When KNiO2 in No. 92 is calculated with DFT-HSE06, the largest atomic moment is 1.92 μB, the magnetisation is 0.00 T and the lead of parallel spins over the best other order is -189.9 meV per magnetic atom. We ran the Bethe-Salpeter equation (on r²SCAN's bands) on Lu2MgSnO6 in No. 14 and found that its binding energy of the lowest singlet exciton by the Bethe-Salpeter equation is 0.341 eV, its height of the first bright exciton above the lowest singlet is 0.000 meV, its separation of the lowest singlet from the first that isn't dark is 0.000 meV, its total oscillator strength of the first bright exciton is 0.65 per nm³ and its best-polarised oscillator strength of the first bright exciton is 1.9 per nm³. When Sr3V2MoGe3 in No. 25 is calculated with DFT-r2SCAN, the largest atomic moment is 1.79 μB, the magnetisation is 0.01 T, the size of the spin polarisation at Fermi level is 7 % and the lead of parallel spins over the best other order is -100 meV per magnetic atom. When Ba3Sr13Al8Ru8O48 in No. 160 is calculated with DFT-r2SCAN, the density is 6.00 g/cm³, the energy above competing phases is 9 meV/atom and the cohesive energy is 5.66 eV/atom. When ScNb2Pd in No. 129 is calculated with DFT-r2SCAN, the density is 7.78 g/cm³, the energy above competing phases is 19 meV/atom, the cohesive energy is 5.68 eV/atom and the states at Fermi level is 0.97 per eV per atom. When Al6B in No. 164 is calculated with DFT-r2SCAN, the formation energy is 0.0 eV/atom. When Ru3B4 in No. 194 is calculated with DFT-r2SCAN, the density is 8.61 g/cm³, the energy above competing phases is -4 meV/atom, the cohesive energy is 6.60 eV/atom and the states at Fermi level is 0.23 per eV per atom. When Ta3W in No. 71 is calculated with DFT-r2SCAN, the computed band gap is 0.0 eV. We ran r²SCAN+U on FeCr3O6 in R3 and found that its shear modulus is 115 GPa and its Young's modulus is 295 GPa. When the (10-10) surface of Fe7B3 in P63mc is calculated with DFT-PBEsol, the work function is 4.5 eV. When GeW2S6 in C2/m is calculated with r²SCAN+rVV10, the density is 6.15 g/cm³, the energy above competing phases is 140 meV/atom, the cohesive energy is 4.97 eV/atom and the states at Fermi level is 0.23 per eV per atom. We ran PBEsol+DMFT at 600 K with a fixed double counting, paramagnetic on Nb6Mn6BeSi3As2 in P3 (double counting: fixed, bands: pbesol, kelvin: 600) and found that its paramagnet's gap by DMFT is 0.0 eV, its mass enhancement by DMFT is 3.24, its electronic heat capacity coefficient γ by DMFT, per formula unit is 109.1 mJ/(mol K²), its paramagnet's largest lasting local moment along one axis by DMFT is 1.73 μB and its largest instantaneous local moment along one axis by DMFT is 2.58 μB. When PtCrO4 in No. 109 is calculated with DFT-r2SCAN, the shear modulus is 97 GPa and the Young's modulus is 259 GPa. We ran spin-polarised G0W0@HSE06 on Ag2Co(SO4)F3 in No. 1 (start: HSE06) and found that its margin from the conduction edge up to the lowest empty d level by G0W0 from HSE06 is 0.00 eV. When Cu2MgSiTe4 in R-3m is calculated with r²SCAN+rVV10, the formation energy is -0.2 eV/atom. When CaCu3Al2Os2O12 in Pn-3 is calculated with r²SCAN+U, the volume is 10 Å³/atom. We ran DFT-r2SCAN on K4RuO4 in No. 87 and found that its volume is 19 Å³/atom. We ran DFT-r2SCAN on BC8N in No. 9 and found that its shear modulus is 107 GPa and its Young's modulus is 256 GPa. We ran DFT-r2SCAN on LaPrAl2O6 in R32 and found that its density is 6.59 g/cm³ and its energy above competing phases is 1 meV/atom. When Cs3Fe2GaO6 in No. 4 is calculated with DFT-r2SCAN, the largest atomic moment is 3.57 μB, the magnetisation is 0.00 T and the lead of parallel spins over the best other order is -453 meV per magnetic atom. When Ni3Fe8TeO18 in No. 7 is calculated with r²SCAN+U, the volume is 10 Å³/atom. We ran PBE0 on NiTeO4 in P21/c and found that its net magnetic moment is 0.0 μB/atom. We ran r²SCAN+rVV10 on In4As2Se3 in P21 and found that its volume is 29 Å³/atom. We ran DFT-r2SCAN on NiIr6Ge14 in No. 229 and found that its formation energy is -0.2 eV/atom.